Q: What does PBE0 give for neutral Li at an interstitial site in rutile titania [No. 136] (24-atom cell)?
A: The calculated gap between filled and empty levels is 0.000 eV.

Task: estimate the PBE+D3(BJ) result for a free-standing 2D crystal of 4H-tin(IV) sulfide (2 layers).
Answer: mean distance to the nearest neighbour 2.583 Å, height between the outermost atoms 8.827 Å and mean spacing of the layers 5.861 Å

Q: What does GGA-PBE give for the (11-20) surface of hexagonal diamond Si [P63/mmc] (9.6 Å film, hydrogen-capped) (remark: doubtful: it includes the strain energy of another functional's geometry)?
A: The surface energy relative to the bulk and H2 molecules is 0.157 J/m².

Q: What does GGA-PBEsol give for a substitutional vanadium impurity in bcc tantalum metal (1 in 32)?
A: The density of states within about 0.4 eV of the Fermi level is 1.278 states/eV per atom.

Q: What does DFT-LDA give for AuCu2 [No. 164]?
A: The volume is 13 Å³ per atom.

Q: What does GGA-PBEsol give for the (100) surface of WMo [Cmmm] (9.5 Å film) (remark: doubtful: it includes the strain energy of another functional's geometry)?
A: The surface energy is 3.9 J/m².

Q: What does MACE-MPA-0 (machine-learned potential) give for a Cu atom occupying a Ni lattice site (next to 4 Ga and 8 Ni) in Ni6GaSi [No. 123] (1 in 24)?
A: The substitution energy is 0.3 eV.

Q: What does rVV10 give for carbon (C) [No. 166]?
A: The lattice constant a is 2.470 Å and the mean distance to the nearest neighbour is 1.426 Å.

Task: estimate the GGA-PBEsol result for a Hf atom occupying a Ta lattice site in A15 Ta3Sn (4.17% Hf) (remark: doubtful: the average over energy may be far from the value at the Fermi level itself, and can even change the other way).
Answer: density of states within about 0.4 eV of the Fermi level 0.940 states/eV per atom

Task: estimate the DFT-LDA result for a (110) slab of zircon-type scandium arsenate (4.8 Å film) (remark: doubtful: it includes the strain energy of another functional's geometry).
Answer: surface energy 1.1 J/m²

Task: estimate the PBE0 result for InGa2AlSb4 [No. 25].
Answer: calculated widest gap near the Fermi level 1.533 eV and calculated gap between filled and empty levels 1.533 eV

Task: estimate the DFT-LDA result for SnPbSe2 [No. 123].
Answer: bulk modulus 61 GPa

Q: What does GGA-PBEsol give for bcc molybdenum?
A: The density of states within about 0.2 eV of the Fermi level is 0.621 states/eV per atom and the mean Fermi velocity is 8.056 10⁵ m/s.

Task: estimate the GGA-PBE result for a (111) slab of bcc chromium metal (9.9 Å film) (remark: doubtful).
Answer: density of states within about 0.2 eV of the Fermi level 0.829 states/eV per atom

Q: What does GGA-PBE give for a (100) slab of B31 nickel monosilicide (15.3 Å film)?
A: The work function is 4.8 eV.
Experimentally, NiSi (Pnma) has a work function of 4.82 eV.

Task: estimate the HSE03 result for a Te atom occupying a Se lattice site (site 1 of 3) in Cd4SSe3 [No. 8] (1 in 12).
Answer: calculated widest gap near the Fermi level 1.367 eV and calculated gap between filled and empty levels 1.367 eV